- tetragonal CsNb$_4$O$_5$F [P4/mmm, No. 123]: r2SCAN net magnetization 0.00 μB/atom
- CaB2C6 [Fmm2]: HSE06 net magnetization 0.00 μB/atom
- delafossite AgScO$_2$: HSE06 net magnetization 0.00 μB/atom
- Mg3V4(PO4)6 [P-1]: r²SCAN+U net magnetization 0.00 μB/atom
- ScB3O6 [C2]: HSE06 net magnetization 0.00 μB/atom
- monoclinic Cu$_2$NiSnO$_4$ [P2/m, No. 10]: r2SCAN net magnetization 0.00 μB/atom
- SrTi(BO3)2 [R-3]: r2SCAN net magnetization 0.00 μB/atom
- cubic MnGa$_2$O$_4$ [Fd$\bar{3}$m, No. 227]: r2SCAN net magnetization 0.00 μB/atom